{"formula": "diamond cubic Si", "sg": "Fd-3m", "case": "interstitial C, charge 0, C2v symmetry, local vibrational mode: the highest of 2", "xc": "RPBE at r2SCAN's lattice", "harmonic wavenumber for a supercell of 64 lattice sites with single-k-point sampling [1/cm]": 949}